DFT results

[HSE06 ΔSCF on r2SCAN+rVV10 geometries] amorphous HfO2 surface with F at an areal density of 6.7 atoms/nm², C atom (in C2H3O2; bonded to 3 H and C) of reacted acetic acid (split into C2H3O2 (on Hf) and H (on O)), adsorption density 0.84 nm⁻² (remark: its lab check passed, but had no case like this; one small patch, and a learned potential made the glass; the surface is metastable, as it has a lower form; other products may be lower): C 1s core-level binding energy (CLBE, from the surface's pre-adsorption vacuum level, aligned to one measured peak) = 291.16 eV
[HSE06 ΔSCF on r2SCAN+rVV10 geometries] clean In2O3(111) (bixbyite, space group Ia-3), C atom (in C2H6N; bonded to 3 H and N; one of 2 alike) of the adsorbed product of the step SiMe3(NMe2) → SiMe3* + NMe2*, adsorption density 0.56 nm⁻² (remark: its lab check passed, but had no case like this; the product may have lower forms): C 1s core-level binding energy (CLBE, from the surface's pre-adsorption vacuum level, aligned to one measured peak) = 290.39 eV
[PBEsol ΔSCF on r2SCAN+rVV10 geometries] hydroxylated alpha-phase Al2O3 (0001) with 15.3 × 10¹⁴ bridging OH groups per cm², C atom (in C4H13N2Si; bonded to 3 H and N; one of 4 alike) of the adsorbed product of the step O-H* + SiH(NMe2)3 → O-SiH(NMe2)2* + HNMe2, adsorption density 0.73 nm⁻² (remark: its lab check passed, but had no case like this; the product may have lower forms): C 1s core-level binding energy (CLBE, from the surface's pre-adsorption vacuum level, aligned to one measured peak) = 290.25 eV
[HSE06 ΔSCF on r2SCAN+rVV10 geometries] OH-terminated α-quartz SiO2(0001) with 9.7 OH nm⁻² as geminal silanols, C atom (in C3H10N, which has no bond to the surface; bonded to 3 H and C) of reacted HNEtMe (turned into C3H10N (with H from the slab, with no bond to the surface)), adsorption density 0.70 nm⁻² (remark: its lab check passed, but had no case like this; other products may be lower): C 1s core-level binding energy (CLBE, from the surface's pre-adsorption vacuum level, aligned to one measured peak) = 291.13 eV
[r2SCAN ΔSCF on r2SCAN+rVV10 geometries] Ru(0001) with a quarter monolayer of atomic oxygen adsorbed at hcp hollows in a (2×2) arrangement, C atom (bonded to H, 2 C and Co; one of 5 alike) of intact adsorbed CoCp(CO)2, adsorption density 0.99 nm⁻² (remark: its lab check passed, but had no case like this): C 1s core-electron binding energy (CEBE) from EF on a scale anchored to one measured line = 284.51 eV
[r2SCAN ΔSCF on r2SCAN+rVV10 geometries] clean TiN(100), C atom (bonded to O and Ru, and to Ti of the surface; one of 2 alike) of intact adsorbed tricarbonyl(2,3-dimethylbutadiene)ruthenium, adsorption density 0.86 nm⁻² (remark: its lab check passed, but had no case like this): C 1s core-electron binding energy (CEBE) from EF on a scale anchored to one measured line = 285.50 eV
[r2SCAN ΔSCF on r2SCAN+rVV10 geometries] bare C54-TiSi2(001), C atom (bonded to H, N and C, and to Si of the surface) of intact adsorbed pyrrole, coverage 0.64 per nm² (remark: its lab check passed, but had no case like this; the thin slab distorts; the surface is metastable, as it has a lower form): C 1s core-electron binding energy (CEBE) from EF on a scale anchored to one measured line = 285.18 eV
[PBEsol ΔSCF on r2SCAN+rVV10 geometries] bare NiSi(010), in the setting Pnma, whose b is the shortest axis, C atom (bonded to 2 H, C and Ga; one of 2 alike) of intact adsorbed GaEt3, coverage 0.89 per nm² (remark: its lab check passed, but had no case like this; the thin slab distorts; the surface is metastable, as it has a lower form; partly dissociated, with a bond stretched by over 18%; at best metastable, as a reacted form is lower): C 1s core-electron binding energy (CEBE) from EF on a scale anchored to one measured line = 283.53 eV
[RPBE ΔSCF on r2SCAN+rVV10 geometries] O-covered Ir(111) (0.25 ML, fcc sites, 2×2), C atom (in C2H5O; bonded to 2 H, O and C) of reacted Si(OEt)4 (split into C6H15O3Si (on Ir and O) and C2H5O (on Ir)), adsorption density 0.98 nm⁻² (remark: its lab check passed, but had no case like this; other products may be lower): C 1s core-electron binding energy (CEBE) from EF on a scale anchored to one measured line = 284.75 eV
[r2SCAN ΔSCF on r2SCAN+rVV10 geometries] clean Y2O3(111) (bixbyite, space group Ia-3), C atom (in C2H3O2; bonded to 2 O and C) of reacted acetic acid (split into C2H3O2 (on Y) and H (on O)), adsorption density 0.52 nm⁻² (remark: its lab check passed, but had no case like this; other products may be lower; less sure, as electrons probably drifted into a level that the hole pulls down): C 1s core-level binding energy (CLBE, from the surface's pre-adsorption vacuum level, aligned to one measured peak) = 293.58 eV
[PBEsol ΔSCF on r2SCAN+rVV10 geometries] Al(111) (clean surface), C atom (in CH3; bonded to 3 H, and to Al of the surface) of the adsorbed product of the step SiMe3* → SiMe2* + Me* (earlier: SiMe3(NMe2) dissociates at its bond to NMe2), adsorption density 0.91 nm⁻² (remark: its lab check passed, but had no case like this; the product may have lower forms): C 1s core-electron binding energy (CEBE) from EF on a scale anchored to one measured line = 283.59 eV
[r2SCAN ΔSCF on r2SCAN+rVV10 geometries] clean InP(110), C atom (bonded to 3 H and C) of intact adsorbed EtOH, adsorption density 0.68 nm⁻² (remark: its lab check passed, but had no case like this): C 1s core-level binding energy (CLBE, from the surface's pre-adsorption vacuum level, aligned to one measured peak) = 290.25 eV
[PBEsol ΔSCF on r2SCAN+rVV10 geometries] Ge(100)-(2×1), with one OH and one H on each dimer, and every OH on the same side of the row, C atom (in C3H9Si; bonded to 3 H and Si; one of 3 alike) of reacted SiMe3Cl (split into C3H9Si (on O) and Cl (with no bond to the surface)), coverage 0.78 per nm² (remark: its lab check passed, but had no case like this; other products may be lower): C 1s core-level binding energy (CLBE, from the surface's pre-adsorption vacuum level, aligned to one measured peak) = 289.14 eV
[RPBE ΔSCF on r2SCAN+rVV10 geometries] clean RuAl(110), C atom (in C4F3; bonded to F and 2 C, and to Ru of the surface) of reacted hexafluorobutadiene (split into 3 × F (on Al and Ru) and C4F3 (on Al and Ru)), adsorption density 1.00 nm⁻² (remark: its lab check passed, but had no case like this; other products may be lower): C 1s core-electron binding energy (CEBE) from EF on a scale anchored to one measured line = 286.28 eV
[r2SCAN ΔSCF on r2SCAN+rVV10 geometries] clean Si-Co-Si trilayer-terminated CoSi2(111), C atom (in C2H6ClSi; bonded to 3 H and Si; one of 2 alike) of reacted SiMe2Cl2 (split into C2H6ClSi (on Co) and Cl (on Co and Si)), adsorption density 0.91 nm⁻² (remark: its lab check passed, but had no case like this; other products may be lower): C 1s core-electron binding energy (CEBE) from EF on a scale anchored to one measured line = 283.04 eV
[RPBE ΔSCF on r2SCAN+rVV10 geometries] Rh(111) (clean surface), C atom (bonded to 3 H and Al) of intact adsorbed AlMe2(OiPr), adsorption density 1.01 nm⁻² (remark: its lab check passed, but had no case like this; partly dissociated, with a bond stretched by over 18%; at best metastable, as a reacted form is lower): C 1s core-electron binding energy (CEBE) from EF on a scale anchored to one measured line = 283.27 eV
[RPBE ΔSCF on r2SCAN+rVV10 geometries] Mo(110)-(2×1)-O (θ = 1/2, 3-fold hollow sites), C atom (in C4H9S; bonded to 2 H and 2 C; one of 2 alike) of reacted BuSH (split into C4H9S (on Mo) and H (on Mo)), adsorption density 0.89 nm⁻² (remark: its lab check passed, but had no case like this; other products may be lower; the hole is probably overscreened in this small cell): C 1s core-electron binding energy (CEBE) from EF on a scale anchored to one measured line = 284.76 eV
[PBEsol ΔSCF on r2SCAN+rVV10 geometries] bare AlN(10-10), C atom (bonded to H and 2 C; one of 5 alike) of intact adsorbed MgCp2, coverage 1.08 per nm² (remark: its lab check passed, but had no case like this; partly dissociated, with a bond stretched by over 18%): C 1s core-level binding energy (CLBE, from the surface's pre-adsorption vacuum level, aligned to one measured peak) = 289.54 eV
[r2SCAN ΔSCF on r2SCAN+rVV10 geometries] pristine (0001) facet of β-phase Si3N4, C atom (bonded to H, 2 C and Ru, and to Si of the surface) of intact adsorbed RuCp2, adsorption density 0.67 nm⁻² (remark: its lab check passed, but had no case like this; the surface is metastable, as it has a lower form; partly dissociated, with a bond stretched by over 18%): C 1s core-level binding energy (CLBE, from the surface's pre-adsorption vacuum level, aligned to one measured peak) = 290.87 eV
[PBEsol ΔSCF on r2SCAN+rVV10 geometries] clean NiAl(110), C atom (in C3NiO3; bonded to O and Ni) of reacted Ni(CO)4 (split into C3NiO3 (on Al and Ni) and CO (on Ni)), adsorption density 1.08 nm⁻² (remark: its lab check passed, but had no case like this; other products may be lower): C 1s core-electron binding energy (CEBE) from EF on a scale anchored to one measured line = 286.18 eV
[HSE06 ΔSCF on r2SCAN+rVV10 geometries] gaseous butylphosphonic acid (BuPO3H2), C atom (bonded to 2 H, C and P), isolated-molecule calculation: C 1s XPS binding energy on the vacuum scale with single-line experimental calibration = 290.91 eV, C 1s CLS relative to C coordinated to 4 H in an isolated CH4 molecule = 0.07 eV
[PBEsol ΔSCF on r2SCAN+rVV10 geometries] amorphous InGaZnO4 with 6.9 OH groups/nm², C atom (in C2H6GaO; bonded to 2 H, C and Ga) of the adsorbed product of the step O-GaEt2* + H2O → O-GaEt(OH)* + C2H6 (earlier: GaEt3 binds at O-H and loses Et as C2H6), adsorption density 0.86 nm⁻² (remark: its lab check passed, but had no case like this; one small patch, and a learned potential made the glass; the surface is metastable, as it has a lower form; the product may have lower forms): C 1s core-level binding energy (CLBE, from the surface's pre-adsorption vacuum level, aligned to one measured peak) = 289.51 eV
[PBEsol ΔSCF on r2SCAN+rVV10 geometries] gaseous tetrakis(ethylmethylamido)hafnium (Hf(NEtMe)4), C atom (bonded to 3 H and C; one of 4 alike), isolated-molecule calculation (remark: its lab check passed, but lacked some of these elements): C 1s XPS binding energy on the vacuum scale with single-line experimental calibration = 290.10 eV, C 1s CLS relative to C coordinated to 4 H in an isolated CH4 molecule = -0.74 eV
[PBEsol ΔSCF on r2SCAN+rVV10 geometries] Si(100)-(2×1), with one H on each dimer atom, C atom (bonded to 2 H, and to 2 Si of the surface) of intact adsorbed CH2, coverage 0.85 per nm² (remark: at best metastable, as a reacted form is lower; a bond of the surface opens): C 1s core-level binding energy (CLBE, from the surface's pre-adsorption vacuum level, aligned to one measured peak) = 287.62 eV
[HSE06 ΔSCF on r2SCAN+rVV10 geometries] hydrogen-passivated Si0.5Ge0.5(100)-2×1 surface (one H on each dimer atom), C atom (in CH3; bonded to 3 H, and to Si of the surface) of reacted AlMe3 (split into C2H6Al (on Ge) and CH3 (on Si)), adsorption density 0.82 nm⁻² (remark: its lab check passed, but had no case like this; one random arrangement of the alloy; other products may be lower): C 1s core-level binding energy (CLBE, from the surface's pre-adsorption vacuum level, aligned to one measured peak) = 288.84 eV
[HSE06 ΔSCF on r2SCAN+rVV10 geometries] gaseous tris(isopropylcyclopentadienyl)lanthanum (La(iPrCp)3), C atom (bonded to 3 H and C; the lower in binding energy of 2 such; one of 4 alike), isolated molecule (remark: its lab check passed, but lacked some of these elements): C 1s XPS binding energy on the vacuum scale with single-line experimental calibration = 290.18 eV, C 1s CLS relative to C coordinated to 4 H in an isolated CH4 molecule = -0.66 eV
[r2SCAN ΔSCF on r2SCAN+rVV10 geometries] gaseous isobutene, C atom (bonded to 2 H and C), isolated-molecule calculation: C 1s XPS binding energy on the vacuum scale with single-line experimental calibration = 289.76 eV, C 1s CLS relative to C coordinated to 4 H in an isolated CH4 molecule = -1.08 eV, C 1s initial-state shift vs. C bound to 4 H in CH4(g) = 0.03 eV, final-state effect on the C 1s core-electron binding energy shift from C bonded to 4 H in gaseous CH4 = -1.11 eV
[RPBE ΔSCF on r2SCAN+rVV10 geometries] clean cubic TaN(100) in a distorted geometry, C atom (in CH3; bonded to 3 H, and to Ta of the surface; one of 2 alike) of reacted InMe3 (split into CH3In (on Ta) and 2 × CH3 (on Ta)), adsorption density 0.65 nm⁻² (remark: its lab check passed, but had no case like this; the thin slab distorts; the surface is metastable, as it has a lower form; the slab is probably too thin, so it may be 0.4 eV off; other products may be lower): C 1s core-electron binding energy (CEBE) from EF on a scale anchored to one measured line = 283.73 eV